fcc Cu(111) / ~10 Å melt-quenched Ti2ON / fcc Cu(111) junction, the lowest in energy of 3 small samples, listed from the bottom up, close-packed rows parallel, the two leads aligned
functional: r²SCAN
remark: a learned potential made the glass
mean net atomic charge of interlayer N (Bader analysis): -1.70 e
mean net atomic charge of interlayer Ti (Bader analysis): 1.69 e
mean net atomic charge of interlayer O (Bader analysis): -1.34 e

bcc Mo(110) / 7.1 N atoms per nm² / bcc W(110) junction, listed from the bottom up, strained by up to 0.3%, close-packed rows parallel
functional: r²SCAN
remark: an idealized interface
mean net atomic charge of interlayer N (Bader analysis): -1.52 e
shortest N–Mo interatomic distance: 2.04 angstrom
shortest N–W interatomic distance: 3.58 angstrom